First-principles data

1. TmMg (#221): PBE+D3+U largest local spin magnetic moment μ_spin 1.382 μB
2. AgCuCrF6 (#102): PBE+U largest local spin magnetic moment μ_spin 2.940 μB
3. Tl2MnVF7 (#74): r²SCAN largest local spin magnetic moment μ_spin 4.630 μB
4. CaVS3 (P4mm), spins alternating (001) planes: GGA-PBE largest local spin magnetic moment μ_spin 1.000 μB
5. chromium tantalate (CrTaO4) (#109): PBE+U largest local spin magnetic moment μ_spin 2.818 μB
6. Cr2AuPb2 (I41/amd): GGA-PBE largest local spin magnetic moment μ_spin 3.680 μB
7. VCr2AlO6 (#146), -1% equibiaxial strain in (0001): GGA-PBE (remark: not the ground state) largest local spin magnetic moment μ_spin 2.420 μB, strain energy E_s 2.392 meV per atom, average of the two in-plane principal stresses (tension taken as positive) -3.954 GPa
8. MgMnO2 (P3m1): DFT-LDA largest local spin magnetic moment μ_spin 4.707 μB
9. LuCrAsS (#129): HSE03 largest local spin magnetic moment μ_spin 3.258 μB
10. layered perovskite rubidium tetrafluoromanganate(II): mBJ largest local spin magnetic moment μ_spin 4.670 μB
11. Mo4AlS8 (F-43m), +1.5% biaxial strain in the (001) plane: GGA-PBEsol largest local spin magnetic moment μ_spin 0.111 μB, strain energy E_s 3.528 meV per atom, average of the two in-plane principal stresses (tension taken as positive) 2.260 GPa
12. Mg4VN4 (#215): HSEsol largest local spin magnetic moment μ_spin 1.224 μB
13. CuPbF6 (#2): HSEsol largest local spin magnetic moment μ_spin 0.849 μB
14. Cs2K2Co3O5 (P-1): r²SCAN largest local spin magnetic moment μ_spin 2.530 μB
15. CaFe2TiO6 (R3): PBE+U largest local spin magnetic moment μ_spin 4.103 μB
16. Cs6CoZnCl10 (#121): MS2 largest local spin magnetic moment μ_spin 2.437 μB
17. GdGaAl2O6 (#8), constrained to the InGaAl2O6 lattice: GGA-PBEsol largest local spin magnetic moment μ_spin 6.616 μB
18. La3GdPt4Bi4 (#215), -0.75% axial strain in the [001] direction: GGA-PBE largest local spin magnetic moment μ_spin 6.957 μB, strain energy E_s 0.515 meV per atom, uniaxial normal stress (compression negative) -0.803 GPa
19. CaYMn2O6 (Pmn21): r²SCAN largest local spin magnetic moment μ_spin 3.390 μB
20. Mn2CO4 (#70): PBE+U largest local spin magnetic moment μ_spin 4.600 μB
21. RuFeBr6, two-dimensional (2D) nanosheet, +1.6% in-plane biaxial strain: HSE (remark: doubtful) largest local spin magnetic moment μ_spin 3.993 μB
22. Ca2MnO3F (#129): PBE+U largest local spin magnetic moment μ_spin 3.780 μB
23. Li4Fe3NiO8 (#166), -1.2% equibiaxial strain in (0001): GGA-PBEsol largest local spin magnetic moment μ_spin 1.122 μB, average of the two in-plane principal stresses (tension taken as positive) -4.237 GPa
24. CdMnCl4, sheet, -1% uniaxial strain in its plane, at right angles to a shortest lattice vector: GGA-PBEsol largest local spin magnetic moment μ_spin 4.324 μB, strain energy E_s 0.562 meV per atom, uniaxial stress (tension positive) -0.295 N/m